palladium telluride (Pd7Te) (space group Fm-3m) was studied in r²SCAN, where its states at the Fermi level equals 1.29 per eV per atom.
Within r²SCAN, the Sr-Ni-Rh-Ga compound SrNi2RhGa4 (space group R-3m) is found to have a states at the Fermi level of 0.42 per eV per atom.
the Fe-Pd-Au compound FePd6Au5 (space group Cmmm) was studied in r²SCAN, where its states at the Fermi level equals 0.40 per eV per atom.
Within r²SCAN, zirconium niobium boride (ZrNbB4) (space group P6/mmm) is found to have a states at the Fermi level of 0.23 per eV per atom.
Within r²SCAN, Rh12Ir3Cu (space group P4/mmm) is found to have a states at the Fermi level of 1.14 per eV per atom.
rubidium silver rhodium chloride (Rb3Ag2RhCl9) (space group P-3m1) was studied in r2SCAN+rVV10, where its states at the Fermi level equals 0.19 per eV per atom.
Within r²SCAN, SmTiGe (space group I4/mmm) is found to have a states at the Fermi level of 0.41 per eV per atom.
Within r²SCAN, lanthanum tantalum nitride (LaTaN2) (space group R-3m) is found to have a states at the Fermi level of 0.36 per eV per atom.
Within r²SCAN, the Ce-Au-In compound CeAu2In4 (space group Pnma) is found to have a states at the Fermi level of 0.34 per eV per atom.
Ti4CAs2P (space group P-3m1) was studied in r²SCAN, where its states at the Fermi level equals 0.50 per eV per atom.
Within r²SCAN, NiSbAs (space group P2/m) is found to have a states at the Fermi level of 0.39 per eV per atom.
PtAsS (space group P213) was studied in r²SCAN, where its states at the Fermi level equals 0.54 per eV per atom.
the Ba-Au-Al compound Ba3Au4Al2 (space group C2/m) was studied in r²SCAN, where its states at the Fermi level equals 0.47 per eV per atom.
Hf2ZrCoIr2Al3 (space group Amm2) was studied in r²SCAN, where its states at the Fermi level equals 0.48 per eV per atom.
Within r2SCAN+rVV10, rubidium copper vanadium telluride (Rb2Cu2VTe4) (space group C222) is found to have a states at the Fermi level of 0.28 per eV per atom.
the Ir-Cu-Sn compound IrCuSn2 (space group P-3m1) was studied in r²SCAN, where its states at the Fermi level equals 0.42 per eV per atom.
Within r²SCAN, the La-Pt-Cu-In compound LaPtCuIn2 (space group P4/nmm) is found to have a states at the Fermi level of 0.72 per eV per atom.
Within r²SCAN, barium yttrium boride (Ba2YB18) (space group P4/mmm) is found to have a states at the Fermi level of 0.054 per eV per atom.
zirconium hydride (Zr5H8) (space group I4/m) was studied in r²SCAN, where its states at the Fermi level equals 0.24 per eV per atom.
Within r²SCAN, lead rhenium oxide (PbRe2O6) (space group R-3m) is found to have a states at the Fermi level of 0.26 per eV per atom.
Within r²SCAN, La2Pd3CuSn4 (space group P-4m2) is found to have a states at the Fermi level of 0.44 per eV per atom.
Within r2SCAN+rVV10, Ba4Se (space group Pm-3m) is found to have a states at the Fermi level of 1.07 per eV per atom.
scandium tantalum carbide (Sc5TaC4) (space group C2/m) was studied in r²SCAN, where its states at the Fermi level equals 0.31 per eV per atom.
Within r²SCAN, calcium nickel germanide (Ca2Ni3Ge2) (space group Pmma) is found to have a states at the Fermi level of 0.56 per eV per atom.
Within r²SCAN, the Mg-Zn-In compound Mg6ZnIn3 (space group P21/m) is found to have a states at the Fermi level of 0.37 per eV per atom.
strontium gold telluride (SrAu4Te) (space group F-43m) was studied in r²SCAN, where its states at the Fermi level equals 0.005 per eV per atom.
Within r²SCAN, the Sc-Pd-Zn compound Sc2PdZn (space group P4/mmm) is found to have a states at the Fermi level of 0.62 per eV per atom.
Ba5Ga2Bi5 (space group C2/m) was studied in r2SCAN+rVV10, where its states at the Fermi level equals 0.43 per eV per atom.
Within r²SCAN, the Sr-Ag-Zn compound SrAg3Zn2 (space group Cmcm) is found to have a states at the Fermi level of 0.38 per eV per atom.
Within r²SCAN, the Co-Ni-Ir-Al compound CoNi2IrAl4 (space group R-3m) is found to have a states at the Fermi level of 0.36 per eV per atom.
manganese iron arsenide (MnFeAs4) (space group P2/m) was studied in r²SCAN, where its states at the Fermi level equals 0.088 per eV per atom.
the Ti-Cu-Zn compound TiCu6Zn6 (space group Immm) was studied in r²SCAN, where its states at the Fermi level equals 0.39 per eV per atom.